DFT results

monoclinic Sn3Zn2CdS3Se3 (Cm)
functional: GGA-PBEsol
formation energy per atom: -0.4 eV atom⁻¹

rhombohedral W2Nb3C5 (R-3m)
functional: GGA-PBEsol
formation energy per atom: -0.3 eV atom⁻¹